crystal, case, functional, quadrupole coupling eQVzz/h of ⁶⁹Ga [MHz], net spin on the atom (in its Voronoi cell) [electrons]
gallium nitride, "substitutional Ca impurity at the Ga site, charge +1, spin 1, about Cs symmetry, nucleus: Ga with 4 N at 1.92 to 1.96 Å, 1.96 Å from the atom with the most spin, mean of 4 alike", DD-PBE0 on HSE06 geometries, 20.4, -0.007